Calculated properties

Task: estimate the r²SCAN shifted to the HSE06 gap result for trigonal CaSn(SO4)2 (P-3m1).
Answer: refractive index perpendicular to the c axis at 589 nm 1.74 and RI at 589 nm (along c) 1.80

Task: estimate the r²SCAN result for orthorhombic ordered SrMg0.5Zn0.5Au (Ibam).
Answer: E_f -0.6 eV atom⁻¹